First-principles data

Crystal & Case & Theory & Remark & Free energy of the pre-reaction complex with respect to the isolated reactants at 25 °C [kJ/mol] & G(TS1) − ΣG(isolated reactants) at 25 °C (Si–F bond formation and 2 H transfers) [kJ/mol] & Gibbs free energy of the intermediate (adduct) relative to the separated reactants at 25 °C [kJ/mol] & ΔG(TS2, Si–H cleavage + H transfer) vs. separated reactants at 25 °C [kJ/mol] & G(product complex) − G(separated reactants) at 25 °C [kJ/mol] \\
\hline
the aqueous cleavage of the Si-H bond of Si(GeH3)(SiH3)(OH)-H (a cluster model of SiGe) by HF & 3 further explicit waters, etchant at 1 mol/L, associative path & PBE0-D3(BJ)/SMD//B3LYP-D4 & this method missed its lab check & 17.4 & 60.5 & 49.3 & 61.7 & -60.5 \\